Simulation summary

* Ti3CN (R3m): r2SCAN+rVV10 (remark: the magnetic order is undecided) net spin moment 0.10 μB/atom
* P63/mmc V2AlC(0001) on P63/mmc BN(0001), fit 2: r2SCAN+rVV10 shortest nearest-neighbour distance across the interface 2.13 Å, interfacial dipole 1.84 eV
* Ta(110) on Ca-ended CaZrO3(010) (orthorhombic perovskite structure): r2SCAN+rVV10 vertical distance across the interface 2.35 Å
* interface of GaSb with Al0.125Ga0.875As0.5625Sb0.4375 grown on In0.5625Ga0.4375As(001): HSE06 with spin–orbit coupling conduction band offset Ec(Al0.125Ga0.875As0.5625Sb0.4375) − Ec(GaSb) -0.353 eV, valence band offset Ev(GaSb) − Ev(Al0.125Ga0.875As0.5625Sb0.4375) 0.524 eV, computed Eg(GaSb) 0.655 eV, computed Eg(Al0.125Ga0.875As0.5625Sb0.4375) 0.826 eV
* film of NaF(100) [Fm-3m] on BaSiF6(10-10) [R-3m]: r2SCAN+rVV10 with HSE06 band edges valence band offset Ev(NaF) − Ev(BaSiF6) 1.09 eV, conduction band offset Ec(NaF) − Ec(BaSiF6) -0.394 eV
* Pt/In2AsP(110): r2SCAN with HSE06 band edges (remark: this method failed a lab check: a barrier's change between two contacts on one III–V crystal; this method failed a lab check: a barrier's change between two nitrides or other such compounds on Si or Ge) Schottky barrier to the conduction band 0.0242 eV, Schottky barrier to the valence band 0.727 eV
* BaF2(111) [Fm-3m] grown on LuNbO4(010) [C2/c]: r2SCAN+rVV10 work of separation (WoS) 0.715 J/m^2, shortest nearest-neighbour distance across the interface 2.14 Å, interfacial dipole -1.20 eV
* a-Al2Ti2O7 deposited on 4H-SiC: r2SCAN with hybrid band edges (remark: a learned potential made the glass) valence band offset Ev(4H-SiC) − Ev(Al2Ti2O7) 2.45 eV
* Pd(111) [Fm-3m] grown on RuAl(111) [Pm-3m]: r2SCAN+rVV10 work of separation (WoS) 4.51 J/m^2, shortest nearest-neighbour distance across the interface 2.32 Å, contact potential difference 0.673 eV
* ZrN(100) [Fm-3m] grown on Nb3Ge(100) [Pm-3n]: r2SCAN+rVV10 work of separation (WoS) 2.64 J/m^2, shortest nearest-neighbour distance across the interface 2.13 Å, contact potential difference -1.54 eV
* PbSe(100) [Fm-3m] grown on KCl(100) [Fm-3m]: r2SCAN+rVV10 work of separation (WoS) 0.439 J/m^2, shortest nearest-neighbour distance across the interface 3.26 Å, interfacial dipole 0.847 eV
* NiAs/CdSe(10-10): DFT (r2SCAN) γ_int 0.837 J/m^2
* Ru(0001) [P63/mmc] grown on CaO(100) [Fm-3m]: r2SCAN+rVV10 shortest nearest-neighbour distance across the interface 2.39 Å, interfacial dipole 2.91 eV
* film of KMgF3(100) [Pm-3m] on Ge(100) [Fd-3m], coincidence cell 4: r2SCAN+rVV10 with HSE06 band edges valence band offset Ev(KMgF3) − Ev(Ge) -5.51 eV, conduction band offset Ec(KMgF3) − Ec(Ge) 3.62 eV
* SrF2(110) [Fm-3m] grown on InGaO3(11-20) [P63/mmc]: r2SCAN+rVV10 work of separation (WoS) 0.823 J/m^2, shortest nearest-neighbour distance across the interface 2.14 Å, interfacial dipole -0.700 eV
* P-62m TaN(11-20) on Fm-3m MgO(100): r2SCAN+rVV10 with HSE06 band edges (remark: this method failed a lab check: a barrier's change between two metals on one substrate) Schottky barrier to the conduction band 4.56 eV, Schottky barrier to the valence band 2.13 eV
* IrO2(110) [P42/mnm]/CaSc2O4(001) [Pnma] Schottky contact: r2SCAN+rVV10 with HSE06 band edges (remark: this method failed a lab check: a barrier's change between two metals on one substrate) Schottky barrier to the conduction band 3.44 eV, Schottky barrier to the valence band 1.75 eV
* In(110) [I4/mmm] grown on BP(110) [F-43m]: r2SCAN+rVV10 (remark: this method failed a lab check: work of separation) work of separation (WoS) 1.25 J/m^2
* a-Si0.9Al0.1O1.95 deposited on GaN: dielectric-dependent PBE0 (remark: a learned potential made the glass) computed band gap of the dielectric 9.32 eV
* ZnS(110) [F-43m] grown on Y2MoO6(010) [C2/c], coincidence cell 3: r2SCAN+rVV10 work of separation (WoS) 0.961 J/m^2, shortest nearest-neighbour distance across the interface 1.91 Å, interfacial dipole 0.507 eV
* interface of InAsP (62.5% P) with CdSSe (31.25% Se) grown on CdS0.6875Se0.3125(110): HSE06 with spin–orbit coupling valence band offset Ev(InAs0.375P0.625) − Ev(CdS0.6875Se0.3125) 0.883 eV, computed Eg(InAs0.375P0.625) 0.951 eV, computed Eg(CdS0.6875Se0.3125) 1.80 eV
* Al(100) [Fm-3m]/ScF3(100) [Pm-3m] Schottky contact: r2SCAN+rVV10 with HSE06 band edges (remark: this method failed a lab check: a barrier's change between two metals on one substrate) Schottky barrier to the conduction band 1.46 eV, Schottky barrier to the valence band 7.34 eV
* YN(100) [Fm-3m] grown on AlF3(01-12) [R-3c]: r2SCAN+rVV10 work of separation (WoS) 0.493 J/m^2, shortest nearest-neighbour distance across the interface 2.40 Å, interfacial dipole -0.147 eV
* film of AlN(10-10) [P63mc] on InVO4(011) [Cmcm]: r2SCAN+rVV10 with HSE06 band edges valence band offset Ev(AlN) − Ev(InVO4) 0.305 eV, conduction band offset Ec(AlN) − Ec(InVO4) 1.30 eV
* In0.1875Ga0.8125Sb/AlSb on GaSb(001): HSE06 with spin–orbit coupling conduction band offset Ec(AlSb) − Ec(In0.1875Ga0.8125Sb) 0.520 eV, valence band offset Ev(In0.1875Ga0.8125Sb) − Ev(AlSb) 0.511 eV, computed Eg(In0.1875Ga0.8125Sb) 0.425 eV
* P63/mmc Ru(0001) on F-43m BP(110): r2SCAN+rVV10 shortest nearest-neighbour distance across the interface 2.12 Å, interfacial dipole -0.129 eV
* F-43m GaP(110) on Cc Cu2SnS3(010): r2SCAN+rVV10 with HSE06 band edges valence band offset Ev(GaP) − Ev(Cu2SnS3) -0.500 eV, conduction band offset Ec(GaP) − Ec(Cu2SnS3) 1.11 eV
* BaTiO3(110) [P4mm] grown on CuInSe2(110) [I-42d]: r2SCAN+rVV10 work of separation (WoS) 1.05 J/m^2, shortest nearest-neighbour distance across the interface 2.25 Å, interfacial dipole -1.30 eV
* CoAl(100) [Pm-3m] grown on PdS2(001) [Pbca]: r2SCAN+rVV10 shortest nearest-neighbour distance across the interface 2.13 Å, interfacial dipole -0.300 eV
* Ga1 Ni4 Pr1 (Cmmm, orthorhombic): DFT (r2SCAN) incompressibility 145 GPa
* BeO(10-10) [P63mc] grown on ZnGeN2(120) [Pna21], coincidence cell 2: r2SCAN+rVV10 work of separation (WoS) 1.11 J/m^2, shortest nearest-neighbour distance across the interface 1.75 Å, interfacial dipole -0.643 eV
* Mo0.75W0.25Se2/MoSTe bilayer: r2SCAN+rVV10 with HSE06 band edges (remark: this method failed a lab check: barrier for holes) valence band offset Ev(MoSTe) − Ev(Mo0.75W0.25Se2) 0.691 eV